{"compound": "SiCl₄ on F-capped TiN(111), one full F layer on the next layer's N sites", "system": "not dissociated, surface concentration 1.08E14 cm-2", "method": "vdW-DF2", "remark": "not checked against measurements; an idealized termination", "energy of adsorption, negative when adsorption is favorable [eV]": -0.38}
{"compound": "hexafluorobutadiene adsorbed on bare α-quartz SiO2(0001), closed by siloxane bridges", "system": "not dissociated, surface concentration 0.70E14 cm-2", "method": "HSE06-D3//r2SCAN+rVV10", "remark": "not checked against measurements", "energy of adsorption, negative when adsorption is favorable [eV]": -0.36}
{"compound": "PH₃ adsorbed at the bare (101̄0) facet of AlN", "system": "not dissociated, surface concentration 1.08E14 cm-2", "method": "ωB97M-V//r2SCAN+rVV10", "remark": "not checked against measurements", "energy of adsorption, negative when adsorption is favorable [eV]": -1.08}
{"compound": "MeSH adsorbed on β-Si3N4(0001) with 6.0 F and 6.0 NH per nm²", "system": "not dissociated, surface concentration 0.67E14 cm-2", "method": "ωB97M-V//r2SCAN+rVV10", "remark": "not checked against measurements", "energy of adsorption, negative when adsorption is favorable [eV]": -0.46}
{"compound": "SiH₃(NiPr₂) on an a-Al₂O₃ slab with a surface density of 7.2 F per nm²", "system": "not dissociated, surface concentration 0.90E14 cm-2", "method": "rev-vdW-DF2//r2SCAN+rVV10", "remark": "not checked against measurements; one small patch, and a learned potential made the glass; the surface is metastable, as it has a lower form; a bond of the surface opens", "energy of adsorption, negative when adsorption is favorable [eV]": -1.17}
{"compound": "BH2OH adsorbed on Ru(0001)", "method": "RPBE//rev-vdW-DF2", "remark": "the same calculation in rev-vdW-DF2 missed its lab check", "Ead (negative = bound) [eV]": -1.35, "formation energy relative to BH₃(g), H₂O(g) and H₂(g) [eV]": -2.65}
{"compound": "adsorbed MoOF on Mo(110) with preadsorbed C at 8.9 atoms/nm²", "system": "cell cross-section 1.12 nm^2", "method": "rev-vdW-DF2", "remark": "this method missed its lab check on clean surfaces; the surface itself rearranges; the layer rearranges into a higher form than its reference, and a lower one may exist; an adsorbed state may be short-lived; the layer has a lower arrangement that the search missed; may include a further rebuilding of the surface", "Ead (negative = bound) [eV]": -6.53, "weakening of adsorption relative to the clean surface (positive if weaker) [eV]": -0.93}
{"compound": "GaMe3 adsorbed on bare monoclinic HfO2(-111)", "system": "not dissociated, surface concentration 0.76E14 cm-2", "method": "RPA@PBEsol//r2SCAN+rVV10", "remark": "not checked against measurements", "energy of adsorption, negative when adsorption is favorable [eV]": -1.35}
{"compound": "HNEt2 adsorbed on bare Ir(111)", "system": "not dissociated, surface concentration 0.98E14 cm-2", "method": "r2SCAN+rVV10", "remark": "this method missed its lab check", "energy of adsorption, negative when adsorption is favorable [eV]": -1.77}
{"compound": "SiMe3(NMe2) adsorbed on bare Si(100), with buckled dimers (p(2×2))", "system": "not dissociated, surface concentration 0.85E14 cm-2", "method": "HSE06-D3//r2SCAN+rVV10", "remark": "the same calculation in r2SCAN+rVV10 missed its lab check", "energy of adsorption, negative when adsorption is favorable [eV]": -1.87}
{"compound": "HfCp2Cl2 adsorbed on Si0.5Ge0.5(100)-(2×1), with one H on each dimer atom", "system": "not dissociated, surface concentration 0.82E14 cm-2", "method": "rev-vdW-DF2//r2SCAN+rVV10", "remark": "not checked against measurements; one random arrangement of the alloy", "energy of adsorption, negative when adsorption is favorable [eV]": -0.55}
{"compound": "HiPr-amd adsorbed on Cu(111)", "system": "HiPr-amd: N,N'-diisopropylacetamidine", "method": "rev-vdW-DF2", "remark": "this method missed its lab check", "Ead (negative = bound) [eV]": -1.07, "formation energy relative to CH₄(g), NH₃(g) and H₂(g) [eV]": 5.62}
{"compound": "C₂H₆ adsorbate on PtSi(011) with Si termination, indexed with axes b < a < c", "method": "RPBE//rev-vdW-DF2", "remark": "the same calculation in rev-vdW-DF2 missed its lab check", "Ead (negative = bound) [eV]": 0.14, "formation energy relative to CH₄(g) and H₂(g) [eV]": 0.96}
{"compound": "AlEt3 adsorbed on bare monoclinic ZrO2(-111)", "system": "not dissociated, surface concentration 0.75E14 cm-2", "method": "r2SCAN+rVV10", "remark": "not checked against measurements; counts from the monomer, though the vapour can be largely dimers", "energy of adsorption, negative when adsorption is favorable [eV]": -2.63}
{"compound": "Ni(CO)₄ on Si-terminated NiSi₂(111)", "method": "r2SCAN+rVV10//rev-vdW-DF2", "remark": "the same calculation in rev-vdW-DF2 missed its lab check", "Ead (negative = bound) [eV]": -0.43, "ΔE_form (ref. Ni(s), CH₄(g), H₂O(g), H₂(g)) [eV]": 8.89}
{"compound": "HCN adsorbed on Si-terminated tetragonal MoSi2(112) precovered with 16.9 Si per nm²", "system": "1.24 nm² cell", "method": "r2SCAN+rVV10//rev-vdW-DF2", "remark": "the same calculation in rev-vdW-DF2 missed its lab check on clean surfaces; the surface itself rearranges; the layer rearranges into a lower form than its reference; the layer has a lower arrangement that the search missed", "Ead (negative = bound) [eV]": -2.03, "weakening of adsorption relative to the clean surface (positive if weaker) [eV]": -0.22}